Computed values

Calculations on Cd substituting for Cu in Cu3N (space group Pm-3m) (1 in 24) with r2SCAN+SOC (remark: doubtful: it includes the strain energy of another functional's geometry) yield a substitution energy E_sub of 0.39 eV. Calculations on the point defect Sr_Ca (8-fold site) in Ir2Ca3Si4 (space group C2/m) (1/9 substitution) with PET-OMAD-S (machine-learned potential) yield a substitution energy E_sub of 0.04 eV. Calculations on Ga substituting for Al in TiCu2Al (space group Fm-3m) (1 in 8) with PET-OMat-S (machine-learned potential) yield a substitution energy E_sub of 0.30 eV. Calculations on the point defect Ga_Hg in HgLiCsSe2 (space group Cmme) (1/6 substitution) with PBEsol yield a substitution energy E_sub of 0.54 eV. With r²SCAN, we obtain for the point defect Al_Zn (site 3 of 3) in Zn11Ca (space group I41/amd) (1/22 substitution) a substitution energy E_sub of 0.15 eV. Calculations on the point defect Pb_Au (site 4 of 4) in Au5Ba2As3 (space group C222) (1/15 substitution) with PBEsol yield a substitution energy E_sub of 0.41 eV. Calculations on the point defect P_Se in Zn7S4Se3 (space group R3) (1/6 substitution) with AM05 (remark: doubtful: it includes the strain energy of another functional's geometry) yield a substitution energy E_sub of 2.09 eV. With LDA, we obtain for the point defect S_O (site 1 of 4) in CsB2TaO6 (space group Pmn21) (1/24 substitution) (remark: doubtful: it includes the strain energy of another functional's geometry) a substitution energy E_sub of 4.09 eV. Calculations on the point defect Ag_Ta in 211 MAX phase AlTa2C (1/16 substitution) with PBEsol yield a substitution energy E_sub of 3.32 eV. Calculations on the point defect Sn_Zn (6-fold site) in tetragonal zinc orthotitanate (1/8 substitution) with vdW-DF2 (remark: doubtful: it includes the strain energy of another functional's geometry) yield a substitution energy E_sub of 3.26 eV. Calculations on As substituting for Se (next to 3 Sb) in Ge2Sb4Se3Te5 (space group Cm) (1 in 9) with LDA (remark: doubtful: it includes the strain energy of another functional's geometry) yield a substitution energy E_sub of 0.42 eV. With HSE06, we obtain for the point defect In_Au (site 1 of 2) in AgAu3La2 (space group Fmmm) (1/18 substitution) (remark: doubtful) a substitution energy E_sub of -0.05 eV.